DFT results

Crystal  Space group  System  Theory  Remark  Result
w-aluminum nitride  -  (0001) in-plane biaxial strain of +1.5%  DFT (PBE)  -  strain-induced change in total energy 6.177 meV atom⁻¹; average in-plane stress (tensile positive) 6.338 GPa
InGaO3  R-3  +1.6% biaxial strain in the (0001) plane  DFT (PBEsol)  -  strain-induced change in total energy 6.268 meV atom⁻¹; average in-plane stress (tensile positive) 5.766 GPa
Sr2TiNbO6  I4/m  (001) in-plane biaxial strain of +3%  MACE-MPA-0 (machine-learned potential)  -  strain-induced change in total energy 20.15 meV atom⁻¹; average in-plane stress (tensile positive) 8.079 GPa
ZrVSi2  Pmn2_1  +3.6% [001]/[010] shear strain  PET-OMAD-S (machine-learned potential)  -  strain-induced change in total energy 7.390 meV atom⁻¹; shear stress component 4.286 GPa
Cd5ZnS6  P3m1  (0001) in-plane biaxial strain of -0.5%  DFT (PBE)  -  strain-induced change in total energy 0.307 meV atom⁻¹; average in-plane stress (tensile positive) -0.465 GPa
MoSiC2  P-4m2  (001) in-plane biaxial strain of +1%  PET-OMat-S (machine-learned potential)  -  strain-induced change in total energy 1.687 meV atom⁻¹; average in-plane stress (tensile positive) 2.227 GPa
TaVMoC2  R3m  uniaxial strain ε = +4.5% along [1-100]  PET-OMat-S (machine-learned potential)  -  strain-induced change in total energy 23.58 meV atom⁻¹; σ_uniaxial (tensile > 0) 14.28 GPa
boron thiophosphate (BPS4)  I222  (001) in-plane biaxial strain of +2.4%  r²SCAN+D3(BJ)  -  strain-induced change in total energy 6.542 meV atom⁻¹; average in-plane stress (tensile positive) 2.096 GPa
YCu4Al8  I4/mmm  uniaxial strain ε = +1.5% along [110]  PET-OMAD-S (machine-learned potential)  -  strain-induced change in total energy 1.430 meV atom⁻¹; σ_uniaxial (tensile > 0) 1.993 GPa
Li4BaMgSi2  Pmm2  (100) in-plane biaxial strain of -2.4%  DFT (PBEsol)  -  strain-induced change in total energy 5.637 meV atom⁻¹; average in-plane stress (tensile positive) -1.797 GPa
LuScTa2O8  P2  (001) in-plane biaxial strain of -2.25%  DFT (PBE)  -  strain-induced change in total energy 11.08 meV atom⁻¹; average in-plane stress (tensile positive) -6.669 GPa
iron(III) niobate (FeNbO4)  Cmmm  (001) in-plane biaxial strain of +1%  CHGNet 0.3.0 (machine-learned potential)  not the ground state  strain-induced change in total energy 1.965 meV atom⁻¹; average in-plane stress (tensile positive) 2.694 GPa
MnFe2Ni3  P4/mmm  (001) in-plane biaxial strain of -1.6%  PET-OMat-S (machine-learned potential)  -  strain-induced change in total energy 3.002 meV atom⁻¹; average in-plane stress (tensile positive) -2.743 GPa
ordered GaAs0.5Sb0.5  Pmm2  (001) in-plane biaxial strain of +2%  DFT (PBE)  -  strain-induced change in total energy 5.568 meV atom⁻¹; average in-plane stress (tensile positive) 1.653 GPa
GaAlO3  R3c  +1.5% biaxial strain in the (10-10) plane  DFT (PBEsol)  -  strain-induced change in total energy 5.068 meV atom⁻¹; average in-plane stress (tensile positive) 6.163 GPa
HfSn3S3Se5  Pm  (001) in-plane biaxial strain of -0.75%  PBE+D3(BJ)  -  strain-induced change in total energy 1.144 meV atom⁻¹; average in-plane stress (tensile positive) -0.987 GPa